Calculated properties

At the PBEsol ΔSCF on r2SCAN+rVV10 geometries level, a surface Al atom (bonded to 3 O, and to F of the adsorbate; 0.3 Å above the adsorbate-free surface's top heavy atom) beside reacted CF3COOH (split into C2F3O2 (on Al) and H (on O)) on bare α-Al2O3(0001) (coverage 0.73 per nm²) (remark: its lab check passed, but had no case like this; its calibration, in a metal, may not carry over; other products may be lower) shows an Al 2p3/2 binding energy (referenced to the vacuum level of the adsorbate-free surface, calibrated to one measured line) of 78.96 eV.